PBEsol predicts that CCr (space group No. 225) has an elastic constant C<sub>11</sub> of 575.8 GPa, an elastic constant C<sub>12</sub> of 112.4 GPa, an elastic constant C<sub>44</sub> of 98.52 GPa, a Poisson's ratio (Hill) of 0.277, an aggregate compressional wave velocity V<sub>P</sub> of 8.377 km s⁻¹ and a polycrystalline shear wave velocity of 4.653 km s⁻¹.
PET-OMat-S (machine-learned potential) predicts that Al<sub>6</sub>CuSb<sub>2</sub> (space group No. 189) has an elastic constant C<sub>11</sub> of 54.32 GPa, an elastic constant C<sub>12</sub> of 84.08 GPa, an elastic constant C<sub>13</sub> of 39.12 GPa, an elastic constant C<sub>33</sub> of 84.13 GPa and an elastic constant C<sub>44</sub> of 6.98 GPa.
HSE06 gives Ba6SnO8 (space group Fm-3m) (remark: doubtful: two programs disagree under PBEsol) an elastic constant C<sub>11</sub> of 133.7 GPa.
PBEsol gives CoAl8 (space group I4/mmm) (remark: doubtful: the cell is unstable against strain in DFT) an elastic constant C<sub>11</sub> of 94.89 GPa, an elastic constant C<sub>12</sub> of 123.8 GPa, an elastic constant C<sub>13</sub> of 79.35 GPa, an elastic constant C<sub>33</sub> of 157.3 GPa and an elastic constant C<sub>44</sub> of 23.78 GPa.
SevenNet-0 (machine-learned potential) gives BaHMgP (space group No. 129) (constrained to the BaMgAsH lattice) an elastic constant C<sub>11</sub> of 82.04 GPa, an elastic constant C<sub>12</sub> of 21.15 GPa, an elastic constant C<sub>13</sub> of 16.90 GPa, an elastic constant C<sub>33</sub> of -25.29 GPa and an elastic constant C<sub>44</sub> of 16.43 GPa.
PBEsol predicts that SrInAs (space group P-6m2) (remark: doubtful: the cell is unstable against strain in DFT) has an elastic constant C<sub>11</sub> of 54.00 GPa, an elastic constant C<sub>12</sub> of 76.70 GPa, an elastic constant C<sub>13</sub> of 13.51 GPa, an elastic constant C<sub>33</sub> of 54.58 GPa and an elastic constant C<sub>44</sub> of 22.60 GPa.
SevenNet-l3i5 (machine-learned potential) predicts that InKRbSb (space group No. 187) has an elastic constant C<sub>11</sub> of 17.60 GPa, an elastic constant C<sub>12</sub> of 21.87 GPa, an elastic constant C<sub>13</sub> of 10.51 GPa, an elastic constant C<sub>33</sub> of 20.55 GPa and an elastic constant C<sub>44</sub> of 7.33 GPa.
PET-OMat-S (machine-learned potential) gives CdTa<sub>2</sub> (space group No. 139) an elastic constant C<sub>11</sub> of 166.4 GPa, an elastic constant C<sub>12</sub> of 184.2 GPa, an elastic constant C<sub>13</sub> of 105.7 GPa, an elastic constant C<sub>33</sub> of 188.2 GPa and an elastic constant C<sub>44</sub> of 88.56 GPa.
EAM (force field) predicts that PdTi (space group No. 221) (at p = 16 GPa) has an elastic constant C<sub>11</sub> of 215.7 GPa, an elastic constant C<sub>12</sub> of 216.6 GPa and an elastic constant C<sub>44</sub> of 107.9 GPa.
MACE-MPA-0 (machine-learned potential) gives InTi<sub>3</sub> (space group No. 123) (remark: doubtful: it relaxed to a cell whose proportions differ from the given one's by over 8%) an elastic constant C<sub>11</sub> of 90.07 GPa, an elastic constant C<sub>12</sub> of 98.22 GPa, an elastic constant C<sub>13</sub> of 79.21 GPa, an elastic constant C<sub>33</sub> of 143.8 GPa and an elastic constant C<sub>44</sub> of 61.14 GPa.
MACE-MPA-0 (machine-learned potential) gives Cu<sub>2</sub>Fe<sub>5</sub>Ni (space group No. 166) an elastic constant C<sub>11</sub> of 262.2 GPa, an elastic constant C<sub>12</sub> of 118.4 GPa, an elastic constant C<sub>13</sub> of 75.14 GPa, an elastic constant C<sub>33</sub> of 307.2 GPa and an elastic constant C<sub>44</sub> of 34.46 GPa.
PET-OMat-S (machine-learned potential) predicts that Hg<sub>2</sub>Pb<sub>3</sub>Te<sub>5</sub> (space group No. 166) has an elastic constant C<sub>11</sub> of 45.53 GPa, an elastic constant C<sub>12</sub> of 37.89 GPa, an elastic constant C<sub>13</sub> of 31.63 GPa, an elastic constant C<sub>33</sub> of 53.66 GPa and an elastic constant C<sub>44</sub> of -1.12 GPa.
PBEsol gives Ga4Bi3Sb (space group I4mm) (on the lattice of In4Bi3Sb) an elastic constant C<sub>11</sub> of 30.82 GPa, an elastic constant C<sub>12</sub> of 31.63 GPa, an elastic constant C<sub>13</sub> of 11.72 GPa, an elastic constant C<sub>33</sub> of 15.11 GPa and an elastic constant C<sub>44</sub> of -0.33 GPa.
PBEsol predicts that BiSnTl (space group No. 107) (remark: doubtful: the cell is unstable against strain in DFT) has an elastic constant C<sub>11</sub> of 11.58 GPa, an elastic constant C<sub>12</sub> of 56.64 GPa, an elastic constant C<sub>13</sub> of 36.01 GPa, an elastic constant C<sub>33</sub> of 35.76 GPa and an elastic constant C<sub>44</sub> of 15.62 GPa.
MACE-MPA-0 (machine-learned potential) predicts that CaSe<sub>2</sub>Zn (space group No. 122) (remark: doubtful: it relaxed to a cell whose proportions differ from the given one's by over 8%) has an elastic constant C<sub>11</sub> of 90.06 GPa, an elastic constant C<sub>12</sub> of 41.07 GPa, an elastic constant C<sub>13</sub> of 32.32 GPa, an elastic constant C<sub>33</sub> of 22.68 GPa and an elastic constant C<sub>44</sub> of 14.07 GPa.
rev-vdW-DF2 gives As<sub>4</sub>C<sub>5</sub> (space group No. 161) (remark: doubtful: the cell is unstable against strain in DFT) an elastic constant C<sub>11</sub> of 4.42 GPa, an elastic constant C<sub>12</sub> of 4.25 GPa, an elastic constant C<sub>13</sub> of 1.52 GPa, an elastic constant C<sub>33</sub> of 20.88 GPa and an elastic constant C<sub>44</sub> of -1.21 GPa.
PET-OMat-S (machine-learned potential) gives Cu<sub>6</sub>PbPt (space group No. 187) an elastic constant C<sub>11</sub> of 131.4 GPa, an elastic constant C<sub>12</sub> of 142.4 GPa, an elastic constant C<sub>13</sub> of 95.06 GPa, an elastic constant C<sub>33</sub> of 206.4 GPa and an elastic constant C<sub>44</sub> of 29.60 GPa.
PBEsol gives FeNZr<sub>2</sub> (space group No. 194) an elastic constant C<sub>11</sub> of 300.5 GPa, an elastic constant C<sub>12</sub> of 110.9 GPa, an elastic constant C<sub>13</sub> of 101.3 GPa, an elastic constant C<sub>33</sub> of 314.9 GPa, an elastic constant C<sub>44</sub> of 57.72 GPa and a Poisson's ratio (Hill) of 0.299.
PET-OMat-S (machine-learned potential) gives AuNi<sub>2</sub>Sn (space group No. 216) an elastic constant C<sub>11</sub> of 123.6 GPa, an elastic constant C<sub>12</sub> of 152.6 GPa and an elastic constant C<sub>44</sub> of 40.93 GPa.
PBEsol predicts that O<sub>3</sub>Pb<sub>2</sub>Zn (space group No. 164) (remark: doubtful: the cell is unstable against strain in DFT) has an elastic constant C<sub>11</sub> of 107.4 GPa, an elastic constant C<sub>12</sub> of 137.9 GPa, an elastic constant C<sub>13</sub> of 93.91 GPa, an elastic constant C<sub>33</sub> of 199.6 GPa and an elastic constant C<sub>44</sub> of 40.97 GPa.
HISS+SOC gives Ca2Lu2O5 (space group P4/mmm) (remark: doubtful: the cell is unstable against strain in DFT) an elastic constant C<sub>11</sub> of 161.5 GPa, an elastic constant C<sub>12</sub> of 175.5 GPa, an elastic constant C<sub>13</sub> of 67.54 GPa, an elastic constant C<sub>33</sub> of 153.2 GPa and an elastic constant C<sub>44</sub> of 17.62 GPa.
PBEsol gives Ag<sub>2</sub>Au<sub>5</sub>Mn (space group No. 139) an elastic constant C<sub>11</sub> of 179.9 GPa, an elastic constant C<sub>12</sub> of 135.8 GPa, an elastic constant C<sub>13</sub> of 137.7 GPa, an elastic constant C<sub>33</sub> of 182.2 GPa, an elastic constant C<sub>44</sub> of 56.30 GPa and a Poisson's ratio (Hill) of 0.388.
HSEsol gives LaO<sub>2</sub> (space group No. 225) (remark: doubtful: the cell is unstable against strain in DFT) an elastic constant C<sub>11</sub> of -93.26 GPa, an elastic constant C<sub>12</sub> of 268.2 GPa and an elastic constant C<sub>44</sub> of 57.07 GPa.
r2SCAN predicts that Ba2BiSbO6 (space group R-3) (remark: doubtful: the cell is unstable against strain in DFT) has an elastic constant C<sub>11</sub> of 122.3 GPa, an elastic constant C<sub>12</sub> of 194.3 GPa, an elastic constant C<sub>13</sub> of 93.84 GPa, an elastic constant C<sub>33</sub> of 195.3 GPa and an elastic constant C<sub>44</sub> of -10.77 GPa.
PET-OMat-S (machine-learned potential) gives Al7NAs6 (space group R3m) an elastic constant C<sub>11</sub> of -625.8 GPa, an elastic constant C<sub>12</sub> of 799.2 GPa, an elastic constant C<sub>13</sub> of 37.07 GPa, an elastic constant C<sub>33</sub> of 157.7 GPa and an elastic constant C<sub>44</sub> of -43.24 GPa.
r2SCAN gives BrO<sub>4</sub>Y<sub>3</sub> (space group No. 123) (remark: doubtful: the cell is unstable against strain in DFT) an elastic constant C<sub>11</sub> of 189.9 GPa, an elastic constant C<sub>12</sub> of 65.06 GPa, an elastic constant C<sub>13</sub> of 18.18 GPa, an elastic constant C<sub>33</sub> of 88.79 GPa and an elastic constant C<sub>44</sub> of -9.19 GPa.
r2SCAN gives Ti<sub>5</sub>WZn<sub>2</sub> (space group No. 139) (remark: doubtful: the cell is unstable against strain in DFT) an elastic constant C<sub>11</sub> of 222.2 GPa, an elastic constant C<sub>12</sub> of 78.22 GPa, an elastic constant C<sub>13</sub> of 116.8 GPa, an elastic constant C<sub>33</sub> of 144.4 GPa and an elastic constant C<sub>44</sub> of 72.51 GPa.
PBEsol predicts that Sc2In2C (space group R-3m) (remark: doubtful: the cell is unstable against strain in DFT) has an elastic constant C<sub>11</sub> of 146.5 GPa, an elastic constant C<sub>12</sub> of 58.78 GPa, an elastic constant C<sub>13</sub> of 28.44 GPa, an elastic constant C<sub>33</sub> of 186.5 GPa and an elastic constant C<sub>44</sub> of -30.78 GPa.
PBEsol gives AuCl<sub>2</sub>Li (space group No. 166) an elastic constant C<sub>11</sub> of 30.71 GPa, an elastic constant C<sub>12</sub> of 12.74 GPa, an elastic constant C<sub>13</sub> of 21.16 GPa, an elastic constant C<sub>33</sub> of 144.1 GPa and an elastic constant C<sub>44</sub> of 0.95 GPa.
HSE06 gives Ca<sub>3</sub>OTe<sub>2</sub> (space group No. 164) (remark: doubtful: the cell is unstable against strain in DFT) an elastic constant C<sub>11</sub> of 46.91 GPa, an elastic constant C<sub>12</sub> of 68.92 GPa, an elastic constant C<sub>13</sub> of 31.52 GPa, an elastic constant C<sub>33</sub> of 90.67 GPa and an elastic constant C<sub>44</sub> of 35.19 GPa.
SevenNet-0 (machine-learned potential) predicts that CoNiSn<sub>6</sub> (space group No. 148) has an elastic constant C<sub>11</sub> of 57.31 GPa, an elastic constant C<sub>12</sub> of 57.69 GPa, an elastic constant C<sub>13</sub> of 46.16 GPa, an elastic constant C<sub>33</sub> of 63.94 GPa and an elastic constant C<sub>44</sub> of -70.12 GPa.
r2SCAN predicts that Fe<sub>3</sub>V (space group No. 139) (remark: doubtful: the cell is unstable against strain in DFT) has an elastic constant C<sub>11</sub> of 141.7 GPa, an elastic constant C<sub>12</sub> of 272.6 GPa, an elastic constant C<sub>13</sub> of 84.92 GPa, an elastic constant C<sub>33</sub> of 289.2 GPa and an elastic constant C<sub>44</sub> of 54.81 GPa.